formula  space group  case  method  remark  RPBE adsorption energy difference E_ads(H) − E_ads(Cl) [eV]
Ni₃SnGe₂  Immm, No. 71  slab: large  RPBE  +0.93 eV and +0.92 eV on other faces  0.29